Simulation summary

| crystal | space group | case | theory | result |
|---|---|---|---|---|
| cobalt platinum fluoride (CoPtF6) | R-3 | Ni_Co center, substituted fraction x = 1/4 | r²SCAN+rVV10 | M_tot per cell 11 μB; highest spin moment of any atom 2.685 μB |
| VNICl3 | - | S_Cl center (site 3 of 3) in a sheet, x_S = 8.33% | PBEsol+SOC | M_tot per cell 0.989 μB; highest spin moment of any atom 0.322 μB; maximum absolute m_orb over all atomic sites 0.008 μB |